Simulation summary

borosilicate glass with four B to 15 Si (modelled as Si30B8O72), reaction Si-O + NH3 → Si-NH2 + H-O of one molecule with one Si-O bond, at one 1.62 Å bond picked for a low transition state, with the attacked Si bonded to 4 O, and the leaving O to 1 B and 1 Si at an angle of 126° to the bond / PBE0-D3(BJ) on r²SCAN+rVV10 geometries (remark: not checked against measurements; the glass is a bond-switching model) / energy of the molecule beside the bond before it reacts (relative to the free gas and the empty glass): -0.18 eV
amorphous phase of In-Ga-Zn-O with 4:1:1 cation stoichiometry, O atom (bonded to 2 In and 1 Ga at 1.85 to 2.49 Å), no defects, quench #7 / HSE06 on r²SCAN geometries (remark: such values missed their lab check; a learned potential made the glass) / quadrupole coupling C_Q of ¹⁷O: 4.47 MHz
V_N near the Si3N4/Si(111) interface, 0.8 Å from interface 1 in a-Si3N4, coordinated by 3 Si / HSE (remark: one site in one model; one charge is only metastable; this method missed its lab check) / transition level above valence band of amorphous Si3N4 (+1/-1): 2.66 eV / transition level below conduction band of amorphous Si3N4 (+1/-1): 1.79 eV
reaction of TiBr3Cl with HCl to form TiBr2Cl2 and HBr in the gas phase / transition-state theory with Eckart tunneling on CCSD(T)//ωB97X-D3(BJ) (remark: the same calculation in ωB97M-V missed its lab check on rates; its basis overbinds saddles with such heavy atoms, so the barrier is probably too low) / log10 of the rate constant in cm³ molecule⁻¹ s⁻¹ (100 °C, high-pressure limit): -21.6 / log10 of the rate constant in cm³ molecule⁻¹ s⁻¹ (200 °C, high-pressure limit): -19.7 / log10 of the rate constant in cm³ molecule⁻¹ s⁻¹ (300 °C, high-pressure limit): -18.4 / log10 of the rate constant in cm³ molecule⁻¹ s⁻¹ (400 °C, high-pressure limit): -17.4